Simulation summary

Task: estimate the DFT (PBEsol) result for Ag2MgSSiTe3 (Cm).
Answer: cell volume per atom 27.8 Å3/atom

Task: estimate the HSE06 hybrid DFT result for the (010) surface of Ga2HgSe2 (C2/m) (3.7 Å thick film).
Answer: theoretical min. direct gap 1.845 eV

Task: estimate the MS0 result for antimony substituting for tungsten (Sb_W) in S2Se2TaW (P3m1) (1 in every 4 substituted).
Answer: density of states within about 0.4 eV of the Fermi energy 0.433 states/eV per atom

Q: What does HSE06 hybrid DFT give for the (001) surface of Fe2Pd5 (C2/c) (7.0 Å thick film)?
A: The density of states within about 0.2 eV of the Fermi energy is 0.310 states/eV per atom and the degree of spin polarisation around EF is -19.63 %.